| Compound | Symmetry | System | Functional | Remark | Result |
|---|---|---|---|---|---|
| hydroxylated alpha-phase Al2O3 (0001) with 15.3 × 10¹⁴ bridging OH groups per cm² | - | O atom (in a molecule with no bond to the surface; bonded to C; one of 3 alike) of intact adsorbed tricarbonyl(2,3-dimethylbutadiene)ruthenium, coverage 0.73 per nm² | r2SCAN ΔSCF on r2SCAN+rVV10 geometries | not checked against measurements | core-level O 1s binding-energy shift (relative to O bonded to C in gaseous Ru(dmbd)(CO)3) -1.20 eV; initial-state part of the O 1s shift (relative to O bonded to C in gaseous Ru(dmbd)(CO)3) -0.56 eV; final-state (screening) part of the O 1s shift (relative to O bonded to C in gaseous Ru(dmbd)(CO)3) -0.64 eV |
| anatase TiO2(101) fluorinated to 10.3 F per nm² | - | top Ti atom (originally bonded to 4 O and 2 F) carrying 1 I (the surface has 1 F fewer), 1.16 nm² cell | r2SCAN+rVV10 | - | Bader charge of the Ti atom 2.23 e; Δz(Ti), outward positive 0.02 angstrom; d_min(Ti–surface) 1.93 angstrom; no. of Ti-surface bonds left 5 |
| Sn(NH2OH)(OH)(H2O)2⁺ (aq) | - | distorted seesaw, singlet, ligand bound by 1 O on N, protonated at amine N; ligand, in any protonation state: hydroxylamine | B3LYP-D4/C-PCM with no outer waters | - | r(O–H) for the most positive H 0.972 angstrom; zero-point energy 272.1 kJ/mol; number of atoms coordinated to Sn 4 |
| gaseous Al(CH2SiMe3)Cl2 | - | name: dichloro(trimethylsilylmethyl)aluminium | binary-encounter-Bethe (BEB) theory on Hartree-Fock orbitals with an ωB97M-V threshold | this method missed its lab check | total electron-impact ionization cross section at the peak 22.7 Å² |
| non-crystalline In–Ga–Zn oxide with [In]:[Ga]:[Zn] = 5:1:3 | - | O atom (bonded to 1 In, 1 Ga and 2 Zn; 3.16 Å from the defect) at an O vacancy holding one H (charge -1; as H on metal; the missing O was bonded to 2 In and 2 Zn; nearest metals Zn at 1.7 Å, Zn at 2.0 Å, In at 2.3 Å, In at 2.4 Å and Ga at 3.5 Å) | r2SCAN | such values missed their lab check; a learned potential made the glass; it may ionize in a larger cell; metals trap two of the electrons, and in HSE06 such forms are almost never as stable as charge +1 | C_Q(¹⁷O) -3.49 MHz; asymmetry parameter of the nuclear quadrupole interaction 0.32 |
| 4-layer stack of GaS in AbbA CaaC BccB CbbC stacking | - | sites lettered from the bottom, anions in capitals | rev-vdW-DF2 | not checked against measurements; this method probably binds layers somewhat too strongly | layer-layer binding energy per vdW interface 15.85 meV/Å² |
| amorphous In-Ga oxide (In:Ga = 1:1) | - | Ga atom (neighbours O at 1.81, 1.82 and 1.83 Å; H at 1.74 Å; nearest metal Ga at 2.90 Å; 1.74 Å from the defect) at an O vacancy holding one H (charge +1; as H on metal; the missing O was bonded to 1 In and 2 Ga; nearest metals Ga at 1.9 Å, Ga at 1.9 Å, In at 2.4 Å, In at 3.4 Å and Ga at 3.5 Å) | HSE06 ΔSCF on r2SCAN geometries | not checked against measurements; a learned potential made the glass; without the cell's charged background, about 0.2 eV higher per unit of positive charge | Ga 2p XPS binding energy shift vs. the mean over Ga atoms in the defect-free film 0.45 eV |
| OH-terminated α-cristobalite SiO2(101) with 4.9 OH nm⁻² as single silanols | - | reaction O-SiH2Me* + NH3 → O-SiHMe(NH2)* + H2 (co-reactant's ligand exchange; following O-H* + SiH3Me → O-SiH2Me* + H2; the grafted Si is bonded to one O of the surface), 1.63 nm² cell | r2SCAN+rVV10 | - | ΔZPE (adsorbed reactants → transition state) -0.06 eV; zero-point correction to E_TS − E(separated reactants) 0.03 eV; zero-point energy correction to the adsorption energy before reaction 0.09 eV; change in zero-point energy from isolated reactants to isolated products -0.14 eV |
| a-GaZnO (Ga:Zn = 2:1) | - | O atom (bonded to 2 Ga and 1 Zn; 2.77 Å from the defect) at an O vacancy (charge 0; the missing O was bonded to 2 Ga and 1 Zn; nearest metals Ga at 1.7 Å, Zn at 1.7 Å, Ga at 2.4 Å, Ga at 3.2 Å and Ga at 3.5 Å) | LAK on r2SCAN geometries | such values missed their lab check; a learned potential made the glass; the sign means little, as η is near 1 | C_Q(¹⁷O) -5.12 MHz |
| elemental silicon (Si) | Fd-3m | Ga_Si at the vacancy-type Frank partial, Burgers vector 1/3⟨111⟩, line along ⟨110⟩, fault plane (111), core structure: 5/7 ring, with every atom fourfold, one defect per 15.4 Å of line | r2SCAN | this method missed its lab check | dislocation binding energy of the defect with charge -1, positive if attractive 0.48 eV |
| bare AlN(10-10) | - | etch step CF4(g) → CF2 (on 1 N) + 2 F (each on 1 Al), with the surface's Al-N formed, and Al-N parted (CF4 breaking its C-F bond), 0.93 nm² cell | r2SCAN+rVV10 | crowded by its periodic images | ZPE correction to E_a (adsorbed state → TS) -0.08 eV; zero-point energy difference, transition state minus isolated reactants -0.07 eV; ZPE correction to the reactant adsorption energy 0.01 eV; zero-point energy difference, product minus isolated reactants 0.01 eV |
| freestanding polar orthorhombic (Pmn2_1) HfO2 (010) slab with 6 cation layers | - | indexed on a 3.4 × 5.1 × 3.8 Å cell, with 2 H2O taken up on each face per 26 Å² cell | PBEsol on r2SCAN+rVV10 geometries | not checked against measurements | excess energy over the bulk monoclinic (P21/c) polymorph and free H2O molecules at 0 K 94.5 meV per cation; parent-crystal ΔE vs. bulk monoclinic (P21/c) 115.1 meV per cation |